At the vdW-DF-cx level, Cs3NbO8 [I-42m, tetragonal] (remark: doubtful) shows a mh* (harmonic average over directions) of 4.629 m₀.

According to PBEsol, HfNNbO3 [P21, monoclinic] (-1.5% biaxial strain in the (001) plane, other dimensions held) (remark: doubtful) has a mh* (harmonic average over directions) of 1.629 m₀.

According to GLLB-SC, a 2D slab of In8SSe3Te4 has a mh* (harmonic average over directions) of 0.234 m₀.

According to PBEsol, thortveitite-type indium germanate (+1% uniaxial strain along [010]) has a mh* (harmonic average over directions) of 1.256 m₀, a total energy per atom referenced to zero strain of 0.300 meV per atom and a longitudinal stress in uniaxial tension (+) or compression (−) of 0.864 GPa.

According to PBE, BF10PSr [P-62m, hexagonal] (remark: doubtful) has a mh* (harmonic average over directions) of 5.091 m₀.

At the PBE level, sinoite (disilicon dinitride oxide) shows a mh* (harmonic average over directions) of 2.323 m₀.

According to r²SCAN, WMoO6 [P21] (remark: doubtful) has a mh* (harmonic average over directions) of 1.671 m₀.

According to GLLB-SC, lithium iodide [Fm-3m, cubic] (remark: doubtful) has a mh* (harmonic average over directions) of 0.725 m₀.

At the PBE level, GeSi10Sn [Cm, monoclinic] shows a mh* (harmonic average over directions) of 0.199 m₀.

According to PBE, hafnium germanate [P-421m, tetragonal] has a mh* (harmonic average over directions) of 1.954 m₀, an isotropic shear modulus μ (Hill approximation) of 110.0 GPa, a Hill Young's modulus EH of 279.4 GPa, a c11 of 264.6 GPa and a c12 of 158.6 GPa.

According to PBE, MgPbSSe [R3m, rhombohedral] (-2.4% biaxial strain in the (11-20) plane) has a mh* (harmonic average over directions) of 0.283 m₀, a total energy per atom referenced to zero strain of 9.212 meV per atom and an average of the two in-plane principal stresses (tension taken as positive) of -2.626 GPa.

According to vdW-DF-cx, InGa2Al2P5 [Imm2] (-1.2% biaxial strain in the (010) plane) has a mh* (harmonic average over directions) of 0.256 m₀, a total energy per atom referenced to zero strain of 3.198 meV per atom and an average of the two in-plane principal stresses (tension taken as positive) of -1.961 GPa.

At the AM05 level, Ba2BiO6Ta [Pmm2, orthorhombic] (remark: doubtful) shows a mh* (harmonic average over directions) of 1.092 m₀.

At the LDA level, AsGa3P2 [Cc, monoclinic] (-2% biaxial strain in the (001) plane) shows a mh* (harmonic average over directions) of 0.169 m₀.

According to LAK, M'-lutetium tantalate [P2/c, monoclinic] (+1.5% uniaxial strain along [010]) has a mh* (harmonic average over directions) of 2.523 m₀.

At the PBE level, SiO2 [P6222] (+2% biaxial strain in the (0001) plane) (remark: doubtful) shows a mh* (harmonic average over directions) of 2.529 m₀.

At the revTPSS level, Cd4MgO8Zn3 [Pm, monoclinic] (-1.2% uniaxial strain along [001]) (remark: doubtful: the gap is so narrow that the bands may be inverted) shows a mh* (harmonic average over directions) of 0.212 m₀.

At the mBJ level, tetragonal lead titanate [P4mm, tetragonal] (+1.6% biaxial strain in the (110) plane, other dimensions held) shows a mh* (harmonic average over directions) of 0.621 m₀.

At the RPBE level, Li2TaNbO6 [R3] (+2.4% uniaxial strain along [11-20]) shows a mh* (harmonic average over directions) of 2.034 m₀.

According to PBE, Pb2SnTiO6 [P4/mmm] has a mh* (harmonic average over directions) of 0.482 m₀.

At the rSCAN level, MgO4Sc2 [I4/mmm, tetragonal] (on the lattice of MgY2O4) shows a mh* (harmonic average over directions) of 1.193 m₀.

According to PBEsol, ordered Hf0.5Ti0.5O2 [P21, monoclinic] (+1% uniaxial strain along [100], other dimensions held) (remark: doubtful) has a mh* (harmonic average over directions) of 2.623 m₀.

According to SCAN, HfSi2O6 [C2] has a mh* (harmonic average over directions) of 3.741 m₀.

According to PBE, HfO8Si2Zr [Cmm2, orthorhombic] has a mh* (harmonic average over directions) of 2.311 m₀.